We ran PBEsol on an As substitutional on O (4-fold site) in M-fergusonite LuNbO₄ (on 1 of 16 sublattice sites) and found that its net magnetic moment of the simulation cell (spin only) is 1 Bohr magnetons and its largest local magnetic moment (spin contribution) is 0.359 Bohr magnetons.
When a two-dimensional crystal of WSTe (space group Pm) (thickness 1 layer) is calculated with rVV10, the directionally averaged hole effective mass (harmonic mean) is 0.456 m₀.
When W₂AlInO₈ (space group P-3m1) is calculated with PBEsol, the E_f is -1.77 eV/atom.
When the SrAgAl₂Si (100) surface (space group Imm2) (t_film = 8.4 Å) is calculated with r2SCAN+SOC, the density of states within about 0.2 eV of the Fermi energy is 0.398 states/eV per atom.
When the In₂SbBi (110) surface (space group I-42d) (t_film = 4.7 Å) is calculated with GW (G0W0 from r2SCAN), the theoretical direct gap E_g,dir is 2.330 eV.
When Co₅Te₆ (space group R-3) is calculated with PBEsol+DMFT, the largest lasting magnetic moment of any d shell in the paramagnetic regime is 0.345 Bohr magnetons, the max. instantaneous d moment is 1.409 Bohr magnetons and the m*/m_band is 1.502.
We ran HSE06 on CsMnBr3 (space group P63/mmc) (remark: not the ground state) and found that its theoretical E_g is 3.88 eV.
When a neutral vanadium vacancy (site 2 of 2) in V₄Mo₃ (space group R-3m) (V-rich environment, 28 atoms per supercell) is calculated with HSE06 (remark: doubtful: it includes the strain energy of another functional's geometry), the E_form is 3.97 eV.
We ran r2SCAN on the L12 TaRh₃ (111) surface (t_film = 13.3 Å) and found that its theoretical E_g is 0.00 eV.
We ran r2SCAN on a Sb substitutional on Nb in ilmenite-type LiNbO₃ (on 1 of 8 sublattice sites) and found that its theoretical largest energy gap near the Fermi level is 4.054 eV and its theoretical HOMO-LUMO energy gap ΔE_HL is 4.054 eV. Experimentally, undoped LiNbO3 (R3c) has a band gap of 4.0 eV (approximate value).
When ScTi2Ga4 (space group I4/mmm) is calculated with r2SCAN, the mean atomic volume is 16.7 Å³ per atom.
We ran HSE06 on a neutral As vacancy in LaRhAsO (space group P4/nmm) (32 atoms per supercell, pure elements as reference) (remark: doubtful: it includes the strain energy of another functional's geometry) and found that its E_form is 1.71 eV.